Computed values

scalar-relativistic CCSD(T) gives an isolated Ta⁰–Tl⁰ atom pair (b = 0 trajectory on the lowest electronic state found, as a function of relative translational energy) (remark: not checked against measurements) a distance of closest approach (at 300 eV) of 1.023 Å.

PBE0-D3(BJ)//ωB97X-D3(BJ) predicts that gaseous AuCl2 (name: gold dichloride) (remark: not checked against measurements; a ground state's spin is unsure) has an adiabatic ionization energy of 10.71 eV.

scalar-relativistic r2SCAN predicts that an isolated S⁰–Nb⁰ atom pair (unrestricted formalism, lowest electronic state obtained) (remark: spin-contaminated, so the true ground state's may differ) has a net number of unpaired spins (1.2 Å apart) of 1.

CCSD(T)//ωB97X-D3(BJ) gives WCl2(OH)⁺ formation from gas-phase WCl3(OH) (e⁻ + WCl3(OH) → WCl2(OH)⁺ + Cl + 2e⁻) (remark: not checked against measurements; a ground state's spin is unsure) a thermochemical threshold energy at 0 K of 11.37 eV.